Calculated properties

When Ge1 In1 Sb1 Te4 in R3m, rhombohedral (-2% (0001) biaxial strain) is calculated with r2SCAN+rVV10, the strain normal to the (0001) plane is 2.058 %. We ran r2SCAN on CsCdTlCl6 in P312 (-0.75% biaxial strain in the (0001) plane) and found that its strain normal to the (0001) plane is 0.987 %. We ran r2SCAN on Mg1 S4 Se2 Zn5 in P3m1, trigonal (-2% (0001) biaxial strain) and found that its strain normal to the (0001) plane is 1.243 %. When Hf1 S6 Se4 Sn4 in P3m1, trigonal (-1.5% (0001) biaxial strain) is calculated with r2SCAN+D3(BJ), the strain normal to the (0001) plane is 1.061 %. When Ga2 S1 Te1 in P63mc, hexagonal (+0.8% (0001) biaxial strain) is calculated with HSE06+D3, the strain normal to the (0001) plane is -0.206 %. When In1 S6 Sb2 Sc1 in R3m, rhombohedral (-1.5% (0001) biaxial strain) is calculated with r2SCAN+rVV10, the strain normal to the (0001) plane is 1.201 %. When Al1 Ga1 In1 P3 in P3m1, trigonal (+1% (0001) biaxial strain) is calculated with r2SCAN, the strain normal to the (0001) plane is -0.485 %. We ran r2SCAN on Be1 Te2 Zn1 in R3m, rhombohedral (+1.2% (0001) biaxial strain) and found that its strain normal to the (0001) plane is -0.558 %. We ran r2SCAN on Ca2 S1 Se1 in R-3m, rhombohedral (+0.75% (0001) biaxial strain) and found that its strain normal to the (0001) plane is -0.527 %. We ran r2SCAN on B3PAsSb in P3m1 (-2.25% biaxial strain in the (0001) plane) and found that its strain normal to the (0001) plane is 0.533 %. When Hf3 S1 Se2 Te3 in P3m1, trigonal (-1.5% (0001) biaxial strain) is calculated with r2SCAN+D3(BJ), the strain normal to the (0001) plane is 0.795 %. We ran r2SCAN on As4 B1 Ga2 In1 in R3m, rhombohedral (-0.8% (0001) biaxial strain) and found that its strain normal to the (0001) plane is 0.348 %. We ran r2SCAN on Hf2TiPt9 in P-3m1 (-1.5% biaxial strain in the (0001) plane) and found that its strain normal to the (0001) plane is 1.087 %. We ran HSE06 on Ga6 In1 P7 in R3m, rhombohedral (+1% (0001) biaxial strain) and found that its strain normal to the (0001) plane is -0.442 %. We ran PBEsol on Al1 N4 Sc3 in R-3m, rhombohedral (-1% (0001) biaxial strain) and found that its strain normal to the (0001) plane is 0.417 %. When As3 Ga4 In1 P2 in R3m, rhombohedral (-1.2% (0001) biaxial strain) is calculated with HSE06, the strain normal to the (0001) plane is 0.556 %.